First-principles data

crystal	symmetry	case	experimental value	method	result
Fe₂KS₂	#139	-	-	DFT-r2SCAN	density 3.70 g/cm³; energy above competing phases 25 meV/atom; cohesive energy 4.04 eV/atom
FeLaGe₃	#107	-	-	DFT-r2SCAN	density 7.13 g/cm³; energy above competing phases 29 meV/atom; cohesive energy 4.49 eV/atom; states at Fermi level 0.32 per eV per atom
PtXeF8	P-1	-	-	DFT-r2SCAN	density 5.05 g/cm³; energy above competing phases 17 meV/atom; cohesive energy 2.32 eV/atom
Ni₂AgO₄	#2	-	-	DFT-r2SCAN	density 6.01 g/cm³; energy above competing phases 13 meV/atom; cohesive energy 4.20 eV/atom
AuAg₂CsTe₂	#15	-	-	DFT-r2SCAN	density 6.78 g/cm³; energy above competing phases 23 meV/atom; cohesive energy 2.86 eV/atom
Na₆O₈S₂	#156	-	-	DFT-r2SCAN	density 2.47 g/cm³; energy above competing phases 78 meV/atom; cohesive energy 3.95 eV/atom
Ba2IF3	P-3m1	-	-	r2SCAN+rVV10	density 5.47 g/cm³; energy above competing phases 14 meV/atom; cohesive energy 5.14 eV/atom
HoAu2Si2	I4/mmm	-	-	DFT-PBEsol	density 11.44 g/cm³; states at Fermi level 0.24 per eV per atom
Mg₄Sb₂S	#119	-	-	DFT-r2SCAN	density 3.31 g/cm³; energy above competing phases 74 meV/atom; cohesive energy 2.90 eV/atom
vacancy-ordered double perovskite MoCs₂Cl₆	-	-	-	DFT-PBE	density 3.21 g/cm³; energy above competing phases -53 meV/atom; cohesive energy 3.32 eV/atom; states at Fermi level 1.20 per eV per atom
TiMnO₄	#109	-	-	DFT-PBE	density 4.60 g/cm³; energy above competing phases 41 meV/atom; cohesive energy 5.94 eV/atom
NbP2O7	P21	-	-	DFT-r2SCAN	density 3.14 g/cm³; cohesive energy 5.80 eV/atom
NiCs₂P₂	#63	-	-	DFT-r2SCAN	density 4.26 g/cm³; energy above competing phases -58 meV/atom; cohesive energy 3.15 eV/atom
DyRh4Pb	F-43m	-	-	DFT-r2SCAN	density 12.48 g/cm³; energy above competing phases 31 meV/atom; states at Fermi level 0.82 per eV per atom
NiAs-type MoN	P63/mmc	no spin	MoN (phase not stated): density = 9180 kg/m³	DFT-r2SCAN	density 9.17 g/cm³; cohesive energy 5.69 eV/atom; states at Fermi level 0.446 per eV per atom
Bi₂TlMg₂Na	#99	-	-	r2SCAN+rVV10	density 6.47 g/cm³; energy above competing phases 9 meV/atom; cohesive energy 2.38 eV/atom
VOBr₂	#44	-	-	r2SCAN+rVV10	density 4.45 g/cm³; energy above competing phases -38 meV/atom; cohesive energy 4.33 eV/atom
Ba3Y4O9	R32	-	-	DFT-r2SCAN	density 5.55 g/cm³; energy above competing phases 24 meV/atom; cohesive energy 6.47 eV/atom
FeIn3O6	P-6m2	-	-	r2SCAN+U	density 6.52 g/cm³; energy above competing phases 71 meV/atom
Eu₂TeBr₂	#164	-	-	r2SCAN+rVV10	density 5.70 g/cm³; energy above competing phases 40 meV/atom; cohesive energy 4.20 eV/atom
MnNaCl₃	#62	-	MnNaCl3 (ilmenite type, R-3): density = 2.62 g/cm³ (293 K, immersion in toluene)	r2SCAN+U	density 2.77 g/cm³; energy above competing phases 13 meV/atom
KCrH3	P63/mmc	-	-	DFT-r2SCAN	density 2.09 g/cm³; cohesive energy 2.42 eV/atom
CoKO₂	#33	-	CoKO2 (tetragonal, P4/nmm): density = 3.65 g/cm³ (powder, directly measured, not X-ray density)	r2SCAN+U	density 3.53 g/cm³; energy above competing phases 29 meV/atom
CaBa	#123	-	-	DFT-r2SCAN	density 2.70 g/cm³; cohesive energy 2.02 eV/atom; states at Fermi level 1.35 per eV per atom
Ir₂HfSi₂	#164	-	-	DFT-r2SCAN	density 12.10 g/cm³; cohesive energy 6.67 eV/atom; states at Fermi level 0.602 per eV per atom
MoTlF₆	#12	-	-	r2SCAN+U	density 5.17 g/cm³; energy above competing phases 6 meV/atom
MoNb₂TaS₂	#99	-	-	r2SCAN+rVV10	density 8.74 g/cm³; cohesive energy 6.43 eV/atom; states at Fermi level 0.51 per eV per atom
Sn₂BaS₄	#5	-	-	DFT-r2SCAN	density 4.15 g/cm³; cohesive energy 3.95 eV/atom
Co₂PaSi₂	#139	-	-	DFT-r2SCAN	density 9.15 g/cm³; energy above competing phases -94 meV/atom; cohesive energy 5.75 eV/atom; states at Fermi level 0.49 per eV per atom
CoF₂	#164	-	CoF2 (tetragonal, P42/mnm): density = 4.46 g/cm³	r2SCAN+U	density 4.62 g/cm³; energy above competing phases 50 meV/atom
K₂Rb₅Te₃	#63	-	-	r2SCAN+rVV10	density 2.83 g/cm³; energy above competing phases 43 meV/atom; cohesive energy 2.40 eV/atom; states at Fermi level 0.11 per eV per atom
HgKAs	#194	-	-	r2SCAN+rVV10	density 6.01 g/cm³; energy above competing phases -40 meV/atom; cohesive energy 2.02 eV/atom; states at Fermi level 0.03 per eV per atom